Simulation summary

## H interstitial in amorphous In-Ga-Zn-O (In:Ga:Zn = 1:2:1), mean over samples
HSE06 hybrid DFT results
remark: a learned potential made the glass; the activation energy is too high, to judge by measurements
long-range migration barrier from the deepest site (charge +1): 1.38 eV

## the gas-phase dissociation GeCl3Br⁻ → GeCl3⁻ + Br
ωB97M-V//ωB97X-D3(BJ) results
remark: not checked against measurements
dissociation energy at 0 K: 1.29 eV

## unimolecular decomposition of CH2FBr(g) to CH2F(g) and Br(g)
B2GP-PLYP-D3(BJ)//ωB97X-D3(BJ) results
remark: not checked against measurements
bond dissociation energy at 0 K: 2.83 eV

## reaction cyclo[CH2CH2CHCHCH]* → CpH* + H* on Si-terminated hexagonal MoSi2(10-11)
r²SCAN+rVV10//rev-vdW-DF2 results
remark: not checked against measurements
reaction energy (each species adsorbed separately): -0.03 eV

## gas-phase reaction GeH3(iPr) → GeH4 + propene
PBE0-D3(BJ) results
remark: not checked against measurements
reaction enthalpy at 298 K: 108.3 kJ/mol
reaction entropy at 298 K and 1 bar: 143 J/(mol K)

## antipolar o-HfO2 (010) film (Pbca, freestanding, 6 cation layers thick), top and bottom surfaces each with 5 H2O added per 50 Å², Miller indices of the 10.0 × 5.2 × 5.0 Å cell
LDA on r²SCAN+rVV10 geometries results
remark: not checked against measurements; some molecules are loosely bound and turn easily; sensitive to the arrangement of H
magnitude of the difference between its faces' vacuum levels: 0.00 eV

## the reaction Rh(acac)(CO)2* → Rh(CH3C(O)CHC(CH2)O)(CO)2* + H* on Rh(111) precovered with 10.2 O per nm², 1.57 nm² cell, acac: acetylacetonate
harmonic transition-state theory on rev-vdW-DF2 results
remark: this method missed its lab check on clean surfaces' barriers; may be too fast, as any rise to the separated fragments isn't counted
log10 of the forward rate constant in s⁻¹ (200 °C): -2.2
log10 of the forward rate constant in s⁻¹ (300 °C): 0.4
log10 of the forward rate constant in s⁻¹ (400 °C): 2.2
log10 of the reaction probability per collision from the gas (300 °C, if the layer doesn't block it): -8.9

## aqueous conversion of [WO3F(OH)]²⁻ to [WO2F2(OH)2]²⁻ by uptake of one neutral HF molecule
PBE0-D3(BJ)/SMD//B3LYP-D4 with no outer waters results
remark: not checked against measurements, and ωB97M-V/SMD's mean absolute error on binding constants is 8.1 log units
log10 of the equilibrium constant at 25 °C: 7.1

## breaking of the Si–O bond by an aqueous OH⁻ ion in a Si(NHSiH3)2(OH)-OSiH3 cluster representing silicon oxynitride, associative pathway, 3 additional explicit waters, etchant concentration 1 mol/L
ωB97M-V/SMD//B3LYP-D4 results
remark: this method missed its lab check
Gibbs energy barrier at 25 °C (largest rise from the reactants or any minimum reached first): 38.9 kJ/mol
log10 of the Eyring rate per bond in s⁻¹ (25 °C, 1 mol/L of etchant): 6.0
log10 of the second-order Eyring rate constant per bond in L mol⁻¹ s⁻¹ (25 °C, dilute limit): 6.1

## hydroxylated α-Al2O3(0001) surface with 15.3 bridging OH groups per nm², intact adsorbed BBr3, adsorbate coverage of 0.73 per nm²
r²SCAN on r²SCAN+rVV10 geometries results
remark: a bond of the surface opens
shift of the vacuum level by the adsorbate (relative to the adsorbate-free surface): 1.32 eV

## Si(001)/SiO2/HfO2 stack, O atom (bonded to 2 Si at 1.63 to 1.64 Å with an angle of 158°; 2.6 Å from the defect's centre; 0.1 Å into the Si from the Si/SiO2 interface at the channel's upper face) at interstitial H (charge 0; spin moment 1 μB; 0.2 Å into the Si from the Si/SiO2 interface at the channel's upper face) in a stack
HSE06 ΔSCF results
remark: atoms' shifts narrowly missed their lab check; one small model of the interface; the mean of any spin-split line; includes this model's interface dipole
core-level O 1s binding-energy shift (relative to the mean line inside the amorphous SiO2 on the channel's upper face without the defect): -0.85 eV

## freestanding (100)-oriented nonpolar Pbcn Hf0.5Zr0.5O2 thin film with a thickness of 6 cation layers, indexed on a 4.9 × 5.7 × 5.2 Å cell, Hf and Zr in alternate planes, in-plane lattice relaxed, with areas as cut, bare
PBEsol on r²SCAN+rVV10 geometries results
remark: not checked against measurements
surface energy (mean of both faces): 1.79 J/m2
energy relative to the bulk monoclinic (P21/c) phase: 697.2 meV per cation
energy of the crystal that it was cut from relative to the bulk monoclinic (P21/c) phase: 146.2 meV per cation
magnitude of the difference between its faces' vacuum levels: 0.00 eV

## a shorted capacitor of polar (Pca21) Hf0.5Zr0.5O2 (001) between Mo(110) electrodes, 8 cation planes thick, ordered alloy, bcc Mo strained to fit the film, abrupt single-domain model, polarization counted from cubic fluorite, with 1/6 O removed for each outermost cation at its top interface, polarized away from the top interface
LDA on r²SCAN+rVV10 geometries results
remark: the same calculation in HSE06 missed its lab check
electron barrier (interface that the polarization points away from): 1.38 eV
electron barrier (interface that the polarization points toward): 1.14 eV
hole barrier (interface that the polarization points away from): 2.61 eV
hole barrier (interface that the polarization points toward): 2.85 eV

## the gas-phase ligand exchange GeCl4 + BH3 → GeHCl3 + BH2Cl
transition-state theory with Eckart tunneling on r²SCAN-D4//ωB97X-D3(BJ) results
remark: not checked against measurements
log10 of the rate constant in cm³ molecule⁻¹ s⁻¹ (100 °C, high-pressure limit): -17.3
log10 of the rate constant in cm³ molecule⁻¹ s⁻¹ (200 °C, high-pressure limit): -16.4
log10 of the rate constant in cm³ molecule⁻¹ s⁻¹ (300 °C, high-pressure limit): -15.7
log10 of the rate constant in cm³ molecule⁻¹ s⁻¹ (400 °C, high-pressure limit): -15.2

## amorphous TiO2 with 4.1 OH per 100 Å² of surface, reaction MoO2Cl2 → MoO2Cl* + Cl*, A = 1.46 nm² per cell
r²SCAN+rVV10 results
remark: not checked against measurements; one patch of a glass that a learned potential made
reaction energy (from the separated reactants to the adsorbed products): -1.14 eV

## Cu(111) (clean surface), reaction HfCl4 → HfCl3* + Cl* at a full inhibitor layer of pyridine (bound by pyridine → C5H4N* + ½ H2; 4.7 per nm²), less one molecule per cell,, A = 1.48 nm² per cell
r²SCAN+rVV10 results
remark: not checked against measurements; the inhibitors move aside, over an unknown barrier
reaction energy (from the separated reactants to the adsorbed products): -0.78 eV

## substitutional Cu on the Ta site in amorphous TaN, averaged over sites
RPBE on r²SCAN geometries results
remark: not checked against measurements; a learned potential made the glass
substitution energy (against bulk Cu and bulk Ta): 1.99 eV

## 4H-CSi, C vacancy defect, 4H polytype, charge +1, spin 1/2, on the quasi-cubic site of C, about Cs symmetry, nucleus: Si with 4 C at 1.88 to 1.89 Å, 5.1 Å from the atom with the most spin
r²SCAN on HSE06 geometries results
remark: the isotropic part lacks core polarization
isotropic ²⁹Si hyperfine coupling a: -16.0 MHz
axial ²⁹Si hyperfine coupling b (A∥ = a + 2b): -1.02 MHz

## lanthanum-doped Hf0.75Zr0.25O2, monoclinic P21/c polymorph, 12.5% cation-site substitution, 3.12% of O sites vacant as compensation, fully relaxed, single Hf21Zr7La4O62 SQS
DFT-LDA results
remark: not checked against measurements
shortest edge of the pseudocubic cell: 5.143 Å
middle edge of the pseudocubic cell: 5.195 Å
longest edge of the pseudocubic cell: 5.276 Å

## cyclo[C(CHCH2)CHCHCHCH] adsorbate on CsCl-type RuSi(110), Ru/Si-terminated
optB88-vdW//rev-vdW-DF2 results
remark: the same calculation in rev-vdW-DF2 missed its lab check
formation energy (against CH4(g) and H2(g)): 6.99 eV

## bixbyite In2O3 (space group Ia-3), Ga on In's site, S6-symmetric In site, charge +2, no free-carrier scattering, 1e20 defects/cm³
HSE06 (partly with r²SCAN force constants) + T-matrix and Boltzmann transport results
remark: the same calculation in r2SCAN missed its lab check on dopants that give free carriers; the defect's scattering is probably a little low; rough, as an atom is too loosely held to be harmonic
lattice thermal conductivity at 300 K (free paths limited by boundaries to 20 nm): 3.07 W/(m K)
lattice thermal conductivity at 300 K (free paths limited by boundaries to 100 nm): 4.52 W/(m K)
lattice thermal conductivity at 300 K (free paths limited by boundaries to 1000 nm): 7.15 W/(m K)

## gas-phase dissociation Si(OMe)3(O2CH) → Si(OMe)2(O2CH) + OCH3
r²SCAN-D4//ωB97X-D3(BJ) results
remark: not checked against measurements
bond dissociation energy at 0 K: 4.69 eV

## the gas-phase ligand exchange RhCl3 + AlH(CH3)2 → RhHCl2 + Al(CH3)2Cl
ωB97X-D3(BJ) results
remark: a ground state's spin is unsure
reaction entropy at 298 K and 1 bar: 16.8 J/(mol K)
zero-point contribution to the reaction enthalpy: 1.5 kJ/mol

## Mo(CH3)Cl* dissociation to Mo(CH3)* + Cl* at the (110) surface of molybdenum
RPBE//rev-vdW-DF2 results
remark: this method puts whole depositions too far uphill
reaction energy (each species adsorbed separately): 0.33 eV